DFT results

1. Cu2ZnAl (space group Pmm2): r2SCAN ħω_p 7.78 eV, root-mean-square Fermi velocity 11.5 ×10⁵ m/s, resistivity–mean free path product (ρλ) 9.59 ×10⁻¹⁶ Ω m², lowest Drude plasma frequency 7.30 eV, Drude plasma energy (maximum over directions) 8.08 eV, ρλ product along the best axis 9.14 ×10⁻¹⁶ Ω m²
2. TiFeCo6 (space group P4/mmm): r2SCAN E_form -0.07 eV/atom
3. C12H16O2 (space group P-1): HSE06 theoretical band gap 4.86 eV
4. Pt3Bi2Sb (space group Cmcm): r2SCAN E_form -0.33 eV/atom
5. La2Ni4SnGe3 (space group P-4m2): r2SCAN spectral reflectance R(λ) at 450 nm 39 %, spectral reflectance R(λ) at 550 nm 46 %, spectral reflectance R(λ) at 633 nm 48 %, spectral reflectance R(λ) at 650 nm 48 %
6. Ba3Ir4Zn4 (space group I-43m): r2SCAN average net Bader charge per Ba atom 1.22 e, average net Bader charge per Ir atom -0.97 e, average net Bader charge per Zn atom 0.06 e
7. LaCoRhGa2 (space group P21/m): r2SCAN average net Bader charge per La atom 1.53 e, average net Bader charge per Co atom -0.52 e, average net Bader charge per Rh atom -0.84 e, average net Bader charge per Ga atom -0.08 e
8. Cu3MnO6 (space group Cmmm): r²SCAN+U relative change in magnetic moment per unit volumetric strain, (dM/M)/(dV/V) 0.19, bulk modulus 181 GPa